Crystal	Space group	Case	Theory	Remark	Result
SeTeZr	-	sheet	HSE06	-	calculated largest Eg near the Fermi energy 0.472 eV; calculated E_LUMO − E_HOMO 0.472 eV
Mg3VO4	Pm-3m	-	HSE06	-	calculated largest Eg near the Fermi energy 2.872 eV; calculated E_LUMO − E_HOMO 2.872 eV; largest single-site spin moment (m_max) 2.606 μB
PbS2Zn	P3m1	-	HSE06+D3(BJ)	-	calculated largest Eg near the Fermi energy 0.842 eV; calculated E_LUMO − E_HOMO 0.842 eV
Mg3Cd2ZnS6	P3m1	Al substituting for Zn, 1 in 4	PBEsol	doubtful: the moment doesn't fit the electron count, so bands are partly filled on this k-mesh	calculated largest Eg near the Fermi energy 1.519 eV; calculated E_LUMO − E_HOMO 0.000 eV
Br3CuK2	Pnma	neutral bromine vacancy defect (site 1 of 3), 48-atom cell	HSE06	-	calculated largest Eg near the Fermi energy 2.066 eV; calculated E_LUMO − E_HOMO 0.952 eV; total magnetic moment per cell 1 μB; largest single-site spin moment (m_max) 0.173 μB
GaAl2As2Sb	Imm2	In substituting for Ga, 1 in 9	rev-vdW-DF2	-	calculated largest Eg near the Fermi energy 0.947 eV; calculated E_LUMO − E_HOMO 0.947 eV
2H-copper aluminum dioxide	P6_3/mmc	antimony dopant on a copper site, 1 in 8	r²SCAN	doubtful: the moment doesn't fit the electron count, so bands are partly filled on this k-mesh	calculated largest Eg near the Fermi energy 0.962 eV; calculated E_LUMO − E_HOMO 0.000 eV
double perovskite GeLa2MgO6	-	nickel dopant on a germanium site, 1 in 4	HSE06	doubtful	calculated largest Eg near the Fermi energy 3.509 eV